Computed values

CdGd3O in R-3m / DFT-HSE06 / density of states within about 0.4 eV of the Fermi level: 0.504 states/eV per atom / largest spin moment on one atom: 7.109 μB
Cs2KMoBrCl5 in I4mm / DFT-r2SCAN / lattice constant a: 7.665 Å / lattice constant c: 11.11 Å / density: 3.348 g/cm³ / mean distance to the nearest neighbour: 2.794 Å